Sr₃Mn₂RhO₉ in P-3m1; r2SCAN+U; optical absorption per unit volume of a small spherical particle in water between 400 and 700 nm 19 μm²/μm³; optical absorption per unit volume of a small spherical particle in water between 700 and 1350 nm 15 μm²/μm³
ScNb₂Rh₉ in P4/mmm; r2SCAN; optical absorption per unit volume of a small spherical particle in water between 400 and 700 nm 7.4 μm²/μm³; optical absorption per unit volume of a small spherical particle in water between 700 and 1350 nm 3.2 μm²/μm³
Na₃LiNiSeO₆ in C2; r2SCAN+U shifted to the HSE06 gap; n∞ 1.80; ε_inf 3.25; refractive index n (λ = 589 nm) 1.83; Δn(λ → ∞) 0.066; refractive-index anisotropy at 589 nm 0.073; constringence 36
MoO(PO₄) in Pnma; r2SCAN+U; maximum spin moment within an atomic sphere 0.43 Bohr magnetons; relative energy of the lowest-lying non-altermagnetic spin structure (lowest altermagnet taken as zero) -7.1 meV per magnetic atom
Na2NpVO6 in C2/m; r2SCAN; mh* (∥ b) 5.8 m_e; hole effective mass along [001] 6.0 m_e
Gd₂Co₂I in P-6m2; r2SCAN; intraband plasma frequency 2.21 eV; √⟨v_F²⟩ 2.20 ×10⁵ m/s; interconnect figure of merit ρλ 29.8 ×10⁻¹⁶ Ω m²; minimum plasma frequency 0.75 eV; maximum plasma frequency 2.65 eV; resistivity scaling figure of merit ρλ for the best axis 21.6 ×10⁻¹⁶ Ω m²
AgCuPdF6 in P42nm; r2SCAN shifted to the HSE06 gap; n∞ 4.63; ε_inf 21.4; refractive index n (λ = 589 nm) 1.40; Δn(λ → ∞) 1.852; refractive-index anisotropy at 589 nm 0.102; lowest photon energy with direct absorption coefficient α_dir ≥ 1 μm⁻¹ 0.47 eV
Ba₃U₂PuO₉ in C2/m; r2SCAN+U; depth of the opposite-spin VBM below the overall VBM 3.31 eV; fully spin-polarised energy range at the bottom of the conduction band 0.91 eV
LaAu2In4 in Pnma; r2SCAN; reflectance at 450 nm 63 %; reflectance at 550 nm 62 %; reflectance at 633 nm 63 %; reflectance at 650 nm 63 %
HfZr₂Zn₂ in P4/mbm; r2SCAN; lightness in the CIE L*a*b* color space 71; colour parameter a* 6; b* (CIELAB color) 6; CIELAB chroma C* 8
Mg₂Fe₃Ge in P6₃/mmc; r2SCAN; distance between the nearest iron and germanium atoms 2.50 angstrom; distance between the nearest magnesium and iron atoms 2.94 angstrom
SnTaV₃O₁₂ in R3c; r2SCAN; hydrostatic pressure coefficient of the energy gap 10.6 meV/GPa; calculated hydrostatic deformation potential of the gap (dE_g/dlnV) -0.65 eV; calculated V(∂Eg^dir/∂V) -1.98 eV; incompressibility K 61.2 GPa